Computed values

PBEsol on rescaled r²SCAN geometries gives migration of the carbon interstitial in cubic ruthenium aluminide (RuAl) (Pm3̄m, cubic) (remark: not checked against measurements) a 3D migration energy barrier Em without zero-point correction of 1.71 eV and a migration energy Em for three-dimensional diffusion including r2SCAN ZPE of 1.67 eV.
PBEsol on rescaled r²SCAN geometries predicts that migration of the fluorine interstitial in orthorhombic titanium disilicide (TiSi₂) (Cmcm, orthorhombic) (remark: not checked against measurements) has a 3D migration energy barrier Em without zero-point correction of 0.58 eV and a migration energy Em for three-dimensional diffusion including r2SCAN ZPE of 0.55 eV.
r²SCAN+rVV10 on rescaled r²SCAN geometries predicts that migration of the helium interstitial in cubic iridium (Ir) (Fm3̄m, cubic) (remark: not checked against measurements) has a 3D migration energy barrier Em without zero-point correction of 0.18 eV and a migration energy Em for three-dimensional diffusion including r2SCAN ZPE of 0.17 eV.
r2SCAN meta-GGA predicts that migration of the phosphorus interstitial in cubic rhodium metal (Rh) (Fm3̄m, cubic) (remark: not checked against measurements; the small cell strains the saddle, raising its energy) has a 3D migration energy barrier Em without zero-point correction of 2.12 eV and a 3D migration energy barrier Em with zero-point correction of 2.10 eV.
PBEsol on rescaled r²SCAN geometries predicts that migration of the iodine interstitial in cubic copper (Cu) (Fm3̄m, cubic) (at rest I takes a site of Cu and pushes that atom out) (remark: not checked against measurements; the small cell strains the interstitial, raising its energy; the small cell strains the saddle, raising its energy) has a 3D migration energy barrier Em without zero-point correction of 1.05 eV and a migration energy Em for three-dimensional diffusion including r2SCAN ZPE of 1.05 eV.
PBEsol on rescaled r²SCAN geometries gives O migration by the interstitial mechanism in RhSi (Pnma) (remark: not checked against measurements) a 3D migration energy barrier Em without zero-point correction of 1.43 eV and a migration energy Em for three-dimensional diffusion including r2SCAN ZPE of 1.40 eV.